Computed values

Task: estimate the PBEsol result for Y2AlCo3 (R-3m).
Answer: volumetric mass density 6.878 g cm⁻³, average nearest-neighbour interatomic distance 2.576 Å, lattice constant a 5.251 Å, c-axis lattice parameter 11.57 Å and ⟨dNN⟩ (Al site, 6-fold coordination) 2.453 Å

Q: What does PBEsol give for Al2Ti5V (No. 166)?
A: The DOS within ~0.2 eV of EF is 1.206 states/eV per atom and the spin polarisation near the Fermi level is -18.98 %.